Simulation summary

| compound | space group | functional | result |
|---|---|---|---|
| trigonal CoAuCuIn3 intermetallic | P-3m1, No. 164 | SG4 | calculated electronic band gap 0.00 eV |
| hexagonal scandium cobalt iridium boride (Sc2Co3Ir3B4) | P6/mmm, No. 191 | DFT-r2SCAN | density of states N(E) averaged over approximately E_F ± 0.4 eV 0.403 states/eV per atom; spin polarisation near the Fermi level 19.77 %; highest spin moment of any atom 0.728 μ_B |